DFT results

compound, symmetry, theory, remark, ΔH_mix relative to Rb2ZrClBr5 (I4mm) and Rb2ZrClI5 (I4mm) [meV per atom]
Rb2ZrClI3Br2, Cm, HSE06, doubtful: the cell and its end members may not have kept one structure, -6.773